Computed values

Crystal  Symmetry  Case  Theory  Remark  Result  experiment
Sc2InN3  No. 193  -  r²SCAN  -  volume 12.1 Å³/atom  -
CuRu2OI6  No. 10  -  r²SCAN+rVV10  the magnetic order is undecided  net moment 0.01 μB/atom  -
La5As4H  No. 87  -  r²SCAN  -  net moment 0.00 μB/atom  -
LiTi2Co2Rh4Sn3  No. 164  bands: pbesol  PBEsol+Gutzwiller  -  mass enhancement by the Gutzwiller approximation 1.18; electronic heat capacity coefficient γ by the Gutzwiller approximation, per formula unit 33.4 mJ/(mol K²); root-mean-square local moment along one axis by the Gutzwiller approximation, on the most magnetic site 1.49 μB  -
Y2Mn2Te5  No. 166  -  r²SCAN+rVV10  -  energy of formation -1.13 eV/atom  -
GdScV2Ge2  I4mm  -  r²SCAN  -  volume 19.4 Å³/atom  -
Ba4As2Te  No. 9  -  r²SCAN+rVV10  -  volume 36.7 Å³/atom  -
Hf5TiN5  No. 12  -  r²SCAN  -  volume 12.2 Å³/atom  -
Co2PdZn2  No. 123  -  r²SCAN  -  shear modulus 64 GPa; Young's modulus 168 GPa  -
TaSiAs  No. 129  -  r²SCAN  -  energy of formation -0.55 eV/atom  -
Sr6C  No. 12  -  r²SCAN  -  calculated band gap 0.00 eV  -
Rb2Se2O7(001) surface  No. 1  -  r²SCAN  -  surface energy 0.18 J/m2  -
Fe4SiCl12F4  No. 216  -  the RPA on the spins' coupling (on r²SCAN+U's orbitals)  -  lead of parallel spins by the RPA -83 meV per magnetic atom; coupling across one anion by the RPA -20.7 meV  -
boron subarsenide  No. 63  -  r²SCAN+rVV10  -  net moment 0.00 μB/atom  -
Ag2TaSbO6(01-18) surface  No. 148  -  r²SCAN  -  surface energy 1.08 J/m2  -
1T-palladium disulfide  No. 164  spin-paired calculation  r²SCAN+rVV10  -  energy of formation -0.25 eV/atom  PdS2 (Pbca): formation enthalpy -81.2 kJ/mol (298 K)
LuGa3O6  No. 14  -  r²SCAN+rVV10  -  net moment 0.00 μB/atom  -
Chevrel-phase Mo3S4  -  -  r²SCAN+rVV10  -  bulk modulus 77 GPa  -
NaFeMoO5  No. 156  -  r²SCAN+U  -  density 3.86 g/cm³; energy above competing phases 70 meV/atom  -
Ca5Sb3  No. 193  -  r²SCAN+rVV10  -  density 3.85 g/cm³; energy above competing phases 9 meV/atom; cohesive energy 3.62 eV/atom; states at Fermi level 0.09 per eV per atom  -
Ba2CaRuSb3  No. 2  -  r²SCAN  -  density 5.36 g/cm³; energy above competing phases 101 meV/atom; cohesive energy 3.80 eV/atom; states at Fermi level 0.18 per eV per atom  -
LiMoO2  No. 166  -  r²SCAN+U  -  net moment per magnetic atom with spins free to turn 0.00 μB  -
C7HN  No. 62  -  r²SCAN  -  energy of formation 0.06 eV/atom  -
BiRu2O5  No. 123  -  r²SCAN+rVV10  -  volume 12.0 Å³/atom  -